At the GGA-PBEsol level, SrEuAu4Sn4 (P4mm) shows a magnetic moment per atom of 0.69 μB per atom.